Calculated properties

At the r²SCAN level, Pd2AgSe (Cmcm, no. 63) shows a 44 component of the elastic stiffness tensor in Voigt notation of 36.2 GPa, a 55 component of the elastic stiffness tensor in Voigt notation of 51.3 GPa and a 66 component of the elastic stiffness tensor in Voigt notation of 13.9 GPa.
According to r²SCAN, SrCa3Ir (C2/m, no. 12) has a 11 component of the elastic stiffness tensor in Voigt notation of 50.4 GPa, a 12 component of the elastic stiffness tensor in Voigt notation of 15.7 GPa, a 13 component of the elastic stiffness tensor in Voigt notation of 15.4 GPa, a 22 component of the elastic stiffness tensor in Voigt notation of 63.0 GPa, a 23 component of the elastic stiffness tensor in Voigt notation of 14.2 GPa and a 33 component of the elastic stiffness tensor in Voigt notation of 45.4 GPa.
According to r²SCAN, Mn2Pd8In (C2/m, no. 12) has a 46 component of the elastic stiffness tensor in Voigt notation of -1.6 GPa.
At the r²SCAN level, Ag2CuRhO4 (P2/m, no. 10) shows a 44 component of the elastic stiffness tensor in Voigt notation of 13.0 GPa, a 55 component of the elastic stiffness tensor in Voigt notation of 13.6 GPa, a 66 component of the elastic stiffness tensor in Voigt notation of 63.5 GPa, a 15 component of the elastic stiffness tensor in Voigt notation of 0.6 GPa, a 25 component of the elastic stiffness tensor in Voigt notation of -1.7 GPa and a 35 component of the elastic stiffness tensor in Voigt notation of -2.7 GPa.